DFT results

When the (100) tetragonal Zn₃AuSr surface in I4mm (4.3 Å slab) is calculated with vdW-DF3-opt1 (remark: doubtful: it includes the strain energy of another functional's geometry), the surface energy is 0.94 J/m2.